First-principles data

Calculations on layered Li2MnO3 (C2/m) (+1.5% uniaxial strain along [100]) with RPBE (remark: not the ground state) yield a total magnetic moment per atom of 0.50 μ_B/atom.

Calculations on rhombohedral Mn<sub>2</sub>PCl (#166) (at p = 6 GPa) with DFT-r2SCAN yield a total magnetic moment per atom of 0.00 μ_B/atom.

With DFT-PBEsol, we obtain for cubic KMnH<sub>3</sub> (#221) (magnetic moments reversed on every other (110) plane) a total magnetic moment per atom of 0.00 μ_B/atom.

With DFT-PBEsol, we obtain for cubic SrCaMn<sub>2</sub>O<sub>6</sub> (#225) (remark: not the ground state) a total magnetic moment per atom of 0.60 μ_B/atom.

Calculations on rhombohedral CuZn<sub>2</sub>O<sub>3</sub> (#146) (at p = 5 GPa) with LAK yield a total magnetic moment per atom of 0.17 μ_B/atom.

Calculations on tetragonal Pb<sub>2</sub>FeNbO<sub>6</sub> (#123) (biaxial ε<sub>∥</sub> = +0.75%, (100) plane) with DFT-PBEsol yield a total magnetic moment per atom of 0.35 μ_B/atom.

With DFT-r2SCAN, we obtain for monoclinic RbFeTe<sub>2</sub> (#15) (biaxial ε<sub>∥</sub> = -1.5%, (100) plane) a total magnetic moment per atom of 0.00 μ_B/atom.

Calculations on LiCaTiH6 (F-43m) (on the lattice of LiSrTiH6) with WC yield a total magnetic moment per atom of 0.11 μ_B/atom.

Calculations on cubic MoNiSi (#216) with DFT-PBEsol yield a total magnetic moment per atom of 0.46 μ_B/atom.

Calculations on rhombohedral GdCuAl<sub>2</sub> (#166) with PBE+U yield a total magnetic moment per atom of 1.90 μ_B/atom.

Calculations on cubic NbMn<sub>2</sub>Al (#225) (magnetic moments reversed on every other (110) plane) with WC yield a total magnetic moment per atom of 0.00 μ_B/atom.

With DFT-PBE, we obtain for MnAu2 (I4/mmm) a total magnetic moment per atom of 1.32 μ_B/atom. Experiment gives it a saturation moment per atom of 1.16 μB (in a saturating field, field-induced ferromagnetic state, above 20 kOe).

With DFT-r2SCAN, we obtain for NdOBr (P4/nmm) (remark: not the ground state) a total magnetic moment per atom of 1.00 μ_B/atom.

With r2SCAN+rVV10, we obtain for cubic SmS (#225) a total magnetic moment per atom of 2.92 μ_B/atom.

With DFT-r2SCAN, we obtain for orthorhombic Sr<sub>2</sub>InMnO<sub>5</sub>F (#47) (remark: not the ground state) a total magnetic moment per atom of 0.31 μ_B/atom.

Calculations on cubic ZrCoSb (#216) (fixed ZrCoBi cell) with DFT-PBEsol yield a total magnetic moment per atom of 0.00 μ_B/atom.